Ti8O13 (R-3) by r2SCAN+U (remark: without LO-TO splitting) → highest zone-center phonon 713 cm-1
FeAlF5 (Immm) by r2SCAN+U (remark: without LO-TO splitting) → highest zone-center phonon 708 cm-1
AlBO3 (P6322) by r²SCAN (remark: without LO-TO splitting) → highest zone-center phonon 1268 cm-1
InAl7N8 (Cm) by HSE (remark: without LO-TO splitting) → highest zone-center phonon 765 cm-1
Rb4LiSn8TeBr19 (P1) by HSEsol (remark: without LO-TO splitting) → highest zone-center phonon 324 cm-1
CsBa2GeO4F (I4/mcm) by r²SCAN (remark: without LO-TO splitting) → highest zone-center phonon 712 cm-1
LaNb3O6 (P6322) by HSE (remark: without LO-TO splitting) → highest zone-center phonon 723 cm-1
SnTa2MoSe3S3 (P-1) by r²SCAN (remark: without LO-TO splitting) → highest zone-center phonon 383 cm-1
CdZnP4 (C2221) by HSEsol (remark: without LO-TO splitting) → highest zone-center phonon 492 cm-1
La4Ni2ZrTiO12 (P-1) by r2SCAN+U (remark: without LO-TO splitting) → highest zone-center phonon 752 cm-1
Tl2Mg2(SO4)3 (P213) by HSE (remark: without LO-TO splitting) → highest zone-center phonon 1243 cm-1
Cs12Li5AuTa6O24 (Cm) by r2SCANh (remark: without LO-TO splitting) → highest zone-center phonon 896 cm-1